Simulation summary

Formula; Symmetry; Theory; Result
CoNi2Cu2; P-3m1; r2SCAN; "magnitude of C_Q(Ni) 0.796 MHz; maximum nickel nuclear quadrupole resonance (NQR) frequency 0.398 MHz; V_zz(Cu) -0.19 ×10²¹ V/m²; quadrupole asymmetry parameter for copper 0.00; magnitude of C_Q(Cu) 1.03 MHz; maximum copper nuclear quadrupole resonance (NQR) frequency 0.514 MHz"
Ag4InF7; P-1; r2SCAN; "effective hole mass along a direction 7° from the a axis 2.9 m_0; effective hole mass at 7 degrees from the direction perpendicular to the a–c plane 11 m_0"